First-principles data

Compound, Symmetry, System, Theory, Remark, Result
BrLiO2Te, No. 11, -, r2SCAN+rVV10, -, "calculated smallest direct band-gap energy Eg,dir 3.27 eV"
ordered MgIn0.2Al1.8Te4, No. 82, (111) slab, r2SCAN+rVV10, may be polar, specific surface energy 0.58 J/m2
Hf4N5Rb, No. 194, -, r2SCAN, -, net spin moment 0.00 μ_B/atom
Ag3Hg2Al3Te8, P-4, -, r2SCAN+rVV10, -, bulk modulus B0 48 GPa
AuCu3I4, No. 215, -, r2SCAN+rVV10, -, bulk modulus B0 46 GPa
DyAlO3, Pnma, -, r2SCAN, -, shear modulus 127 GPa; Young modulus 317 GPa
Al2CaO6Si, No. 5, -, r2SCAN, -, shear modulus 88 GPa; Young modulus 222 GPa
CdSSe, No. 198, H_i center, "the study of a defect (r2SCAN+rVV10, against HSE06's band edges)", -, "defect formation energy (DFE) with EF at the center of the band gap, under defect-favoring growth conditions 0.95 eV"
Cs2CaLu4Te8, Pmma, -, r2SCAN+rVV10, -, net spin moment 0.00 μ_B/atom
NaO6SbSr3, No. 167, -, BEEF-vdW, -, net spin moment 0.00 μ_B/atom
Th2HgTe, Fm-3m, -, r2SCAN+rVV10, -, D_calc 11.68 g/cm3; decomposition energy (negative if stable) 179 meV atom⁻¹; cohesive energy of the solid 4.55 eV atom⁻¹; total DOS at the Fermi energy 1.06 per eV per atom
BeFe15Pd44, No. 83, -, r2SCAN, -, shear modulus 70 GPa; Young modulus 186 GPa
BiCd5Cu12Ge5InTe24, No. 5, -, HSEsol, -, calculated E_gap 0.00 eV
MnSiSr, No. 129, elements: metals, r2SCAN+rVV10, -, minimum anti-site pair energy 3.24 eV
BiMn7O24Y8, No. 2, -, r2SCAN+U, -, D_calc 5.92 g/cm3; decomposition energy (negative if stable) 60 meV atom⁻¹
RbY5Te14, C2/c, -, r2SCAN+rVV10, -, shear modulus 16 GPa; Young modulus 41 GPa